Computed values

Q: What does rev-vdW-DF2 give for P adsorbed on Al/Ni-terminated NiAl(110) (lowest-energy site at a coverage of 1.4 P/nm²)?
A: The P local vibrational mode (LVM) frequency, lowest of three, host frozen is 204 1/cm, the middle of the three vibrational frequencies of P (host atoms fixed) is 250 1/cm and the highest of the three vibrational frequencies of P (host atoms fixed) is 272 1/cm.

Task: estimate the rev-vdW-DF2 result for the transition state of phosphorus in-diffusion at the Si–Ti-terminated Ti5Si3(0001) surface (between the most favorable site in the first 2.15 Å below the surface and the most favorable one 2.15–4.3 Å down, 2.1 P atoms/nm²).
Answer: lower transverse-mode frequency of phosphorus in the rigid-lattice approximation 358 1/cm and frequency ν of the stiffer of the two P vibrations perpendicular to the diffusion path, host held fixed 363 1/cm